Calculated properties

When NbCoGe (P4/nmm) is calculated with DFT (PBEsol), the incompressibility is 212 GPa.
When AgAu₂BiO (I4/mmm) is calculated with r2SCAN+rVV10, the volume is 18.5 Å³/atom.
When Ca₂CoO₄ (Fddd) is calculated with PBE0, the maximum atomic magnetic moment μ_max is 3.09 μB, the μ_0M_s is 0.00 T and the min(E_non-FM) − EFM is -18 meV per magnetic atom.
We ran r2SCAN+U on Cu5MnRh6O13 (P-6m2) and found that its density is 6.85 g cm⁻³ and its signed distance to the hull of all other phases (positive above) is 26 meV/atom.